{"formula": "TiSb2S5", "sg": "P2", "xc": "HSE06", "calculated band-gap energy [eV]": 1.84}